Computed values

Calculations on AlIn2GaN4 in I-4 with r2SCANh (remark: doubtful: it includes the strain energy of another functional's geometry) yield a mixing enthalpy with respect to I-42m In3GaN4 and I-42m Al3GaN4 of 6.472 meV atom⁻¹.